- wurtzite BeO, Pb at the Be position (Pb_Be): DD-RSH-CAM luminescence band width at 300 K for capture of an electron by the defect with charge +1 0.85 eV
- MgZn3Se4 (P-43m), Bi on Zn's site, an ordered alloy: DD-RSH-CAM (remark: a lower state may be missing) emission bandwidth at 300 K for hole capture by a center of charge 0 0.49 eV
- InAl3As4 (P-43m), P on In's site, an ordered alloy: DD-RSH-CAM emission bandwidth at 300 K for hole capture by a center of charge 0 0.23 eV
- 1T-HfS2 (P-3m1), Pd on Hf's site: DD-RSH-CAM (remark: a lower state may be missing) emission bandwidth at 300 K for hole capture by a center of charge -1 0.45 eV
- MgZn7Se8 (F-43m, no. 216), As at the Mg position (As_Mg), an ordered alloy: DD-RSH-CAM emission bandwidth at 300 K for hole capture by a center of charge 0 0.51 eV
- HfSiO4 (I41/amd), Pt on Si's site: DD-RSH-CAM luminescence band width at 300 K for capture of an electron by the defect with charge 0 0.89 eV
- InAl3P4 (P-43m), C on In's site, an ordered alloy: DFT-HSE06 (remark: a charge may not be stable; this method missed its lab check on levels) emission bandwidth at 300 K for hole capture by a center of charge 0 0.52 eV
- rutile GeO2, interstitial Mn atom (Mn_i): DFT-HSE06 (remark: a lower state may be missing; this method missed its lab check on levels) emission bandwidth at 300 K for hole capture by a center of charge +2 0.81 eV
- YAl3N4 (Cm, no. 8), Pd at the Al position (Pd_Al), an ordered alloy, on the 2a site with 4 N neighbours at a mean 1.95 Å: DFT-HSE06 luminescence band width at 300 K for capture of an electron by the defect with charge 0 0.56 eV
- sphalerite (ZnS), B substitutional on Zn: DD-RSH-CAM (remark: a charge may not be stable; this method missed its lab check on levels) emission bandwidth at 300 K for hole capture by a center of charge 0 0.60 eV
- Zn4SeS3 (P-43m, no. 215), C at the S position (C_S), an ordered alloy: DFT-HSE06 emission bandwidth at 300 K for hole capture by a center of charge -2 0.42 eV
- rhombohedral perovskite LaAlO3, N at the O position (N_O): DFT-HSE06 (remark: not checked against measurements) luminescence band width at 300 K for capture of an electron by the defect with charge 0 0.66 eV